Calculated properties

* hydroxylated monoclinic HfO2(-111), with 2.3 terminal OH and 2.3 bridging OH per nm², recoil ejection of Hf from the surface, kick along the outward normal to the Hf atom, which has 6 Hf-O bonds to the surface and lies 2.28 Å below the highest atom, 1.31 nm² cell at 0 K, one trajectory after a recoil of 22.24 eV, the departing fragment being the kicked atoms with any ligands that hung on them, less any that have broken away: r2SCAN molecular dynamics (remark: may be off, as the trajectory didn't conserve energy well) perpendicular kinetic energy of the ejecting fragment, t = 109.3 fs 3.70 eV, perpendicular kinetic energy of the ejecting fragment, t = 136.3 fs 2.50 eV, perpendicular kinetic energy of the ejecting fragment, t = 167.8 fs 2.46 eV, perpendicular kinetic energy of the ejecting fragment, t = 200.17 fs 1.94 eV, perpendicular kinetic energy of the ejecting fragment, t = 234.15 fs 1.71 eV, perpendicular kinetic energy of the ejecting fragment, t = 273.15 fs 1.40 eV